Computed values

r2SCAN-D4/SMD//B3LYP-D4 run on aqueous-phase Si–N bond cleavage by H2O, assisted by H3PO4, at the SiF2-NH linkage of the ring SiF2NH(SiH2NH) (cluster model of silicon nitride), 3 further explicit waters, etchant at 1 mol/L, associative path (remark: this method missed its lab check) finished: Gibbs free energy of the product complex relative to the separated reactants at 25 °C = -115.4 kJ mol⁻¹
LC-ωPBE-D3(BJ)/SMD//B3LYP-D4 run on the aqueous cleavage of the Si-H bond of Si-H at a corner of a ten-atom cage cut from silicon and capped with H, as on a (111) face (a cluster model of silicon) by NH2O⁻, 3 further explicit waters, etchant at 1 mol/L, associative path (remark: this method missed its lab check) finished: Gibbs free energy of the product complex relative to the separated reactants at 25 °C = 8.7 kJ mol⁻¹
PBE0-D3(BJ)/SMD//B3LYP-D4 run on the aqueous cleavage of the Si-Si bond of Si(OH)3-SiF3 (a cluster model of silicon) by water, 3 further explicit waters, in pure water, associative path (remark: this method missed its lab check) finished: Gibbs free energy of the product complex relative to the separated reactants at 25 °C = -92.6 kJ mol⁻¹
LC-ωPBE-D3(BJ)/SMD//B3LYP-D4 run on the aqueous cleavage of the Si-O bond of Si(OH)3-OB(OH)3⁻ (a cluster model of borosilicate glass) by H2F3⁻, 3 further explicit waters, etchant at 1 mol/L, associative path (remark: this method missed its lab check; continuum solvation is poor at so high a charge) finished: Gibbs free energy of the product complex relative to the separated reactants at 25 °C = -2.0 kJ mol⁻¹
ωB97M-V/C-PCM//B3LYP-D4 run on hydrolytic cleavage of the silicon–oxygen bond of the SiO2 model compound Si(OSiH3)F2-OSiH3 by H2O in an aqueous medium, 1 further explicit water, in pure water, associative path (remark: this method missed its lab check) finished: Gibbs free energy of the product complex relative to the separated reactants at 25 °C = 29.9 kJ mol⁻¹
ωB97M-V/SMD//B3LYP-D4 run on the aqueous cleavage of the Si-Ge bond of Si(OH)3-GeH3 (a cluster model of SiGe) by water (helped by NH3), 3 further explicit waters, etchant at 1 mol/L, associative path (remark: this method missed its lab check) finished: Gibbs free energy of the product complex relative to the separated reactants at 25 °C = -70.8 kJ mol⁻¹
DLPNO-CCSD(T)/CBS//B3LYP-D4 plus ωB97M-V/SMD solvation run on the aqueous cleavage of the Si-Sb bond of SiF3-SbH2 (a cluster model of antimony-doped silicon) by OH⁻, 3 further explicit waters, etchant at 1 mol/L, associative path (remark: this method missed its lab check) finished: Gibbs free energy of the product complex relative to the separated reactants at 25 °C = -145.7 kJ mol⁻¹
r2SCAN-D4/SMD//B3LYP-D4 run on Ga–P bond oxidation in Ga(OH)2(H2O)-PH2 (GaP cluster model) by aqueous H2O2, 4 further explicit waters, etchant at 1 mol/L, multistep oxidation (remark: this method missed its lab check; includes the metal's uptake of water; the metal may hold too few waters) finished: Gibbs free energy of the product complex relative to the separated reactants at 25 °C = -361.1 kJ mol⁻¹